DFT results

TiVO4 in I-4m2, No. 119, I-4m2 starting geometry / SCAN (remark: doubtful: it includes the strain energy of another functional's geometry) / formation enthalpy -3.01 eV/atom
AlH2F in P4/mmm, No. 123 / SevenNet-0 (machine-learned potential) / formation enthalpy -1.04 eV/atom
Mg8S5Se3 in P3m1, No. 156 / DFT-PBEsol / formation enthalpy -1.34 eV/atom
CaZn2 in P6/mmm, No. 191 / DFT-PBE / formation enthalpy -0.28 eV/atom; vs experimental value: CaZn2 (Imma): formation enthalpy = -22.5 kcal/mol (298 K)
CSi2N4 in P21/m, No. 11 / DFT-PBE (remark: doubtful: it includes the strain energy of another functional's geometry) / formation enthalpy -0.37 eV/atom
CsCu4Se3 in P4/mmm, No. 123 / RPBE (remark: doubtful: it includes the strain energy of another functional's geometry) / formation enthalpy -0.21 eV/atom
ZnGeO2 in Cm / DFT (LDA) (remark: doubtful: it includes the strain energy of another functional's geometry) / formation enthalpy -1.35 eV/atom
SnO2 in P3221 / WC (remark: doubtful: it includes the strain energy of another functional's geometry) / formation enthalpy -1.35 eV/atom; vs experimental value: SnO2 (tetragonal, P42/mnm): formation enthalpy = -577.6 kJ/mol (298.15 K)